Calculations on AlB2-type HfB2 with PBEsol yield a lowest principal resistivity ρ_min at 300 K (phonon scattering only) of 4.50 micro-ohm cm, a ρ_max/ρ_min over crystal directions of 1.25 and an electrical resistivity of a square nanowire 8 nm wide at 300 K of 27.1 micro-ohm cm.
With PBEsol, we obtain for Zr3OsGa5 (P-62m) a lowest principal resistivity ρ_min at 300 K (phonon scattering only) of 43.30 micro-ohm cm, a ρ_max/ρ_min over crystal directions of 1.19, a Ziman resistivity ρ_e-ph at T = 77 K of 8.06 micro-ohm cm, a temperature coefficient of the phonon-limited resistivity at 300 K of 0.358 % per K, a Drude scattering time τ at 300 K of 12.9 fs and a ħω_p (PBEsol) of 2.79 eV.
With PBEsol, we obtain for antiperovskite SrPt3P a lowest principal resistivity ρ_min at 300 K (phonon scattering only) of 57.42 micro-ohm cm, a ρ_max/ρ_min over crystal directions of 1.53, a Ziman resistivity ρ_e-ph at T = 77 K of 16.59 micro-ohm cm, a temperature coefficient of the phonon-limited resistivity at 300 K of 0.344 % per K, a Drude scattering time τ at 300 K of 4.9 fs and a ħω_p (PBEsol) of 3.66 eV.
Calculations on tetragonal GeP with PBEsol yield a lowest principal resistivity ρ_min at 300 K (phonon scattering only) of 3.96 micro-ohm cm, a ρ_max/ρ_min over crystal directions of 7.15, a Ziman resistivity ρ_e-ph at T = 77 K of 0.60 micro-ohm cm, a temperature coefficient of the phonon-limited resistivity at 300 K of 0.39 % per K, a Drude scattering time τ at 300 K of 13.0 fs and a ħω_p (PBEsol) of 8.23 eV.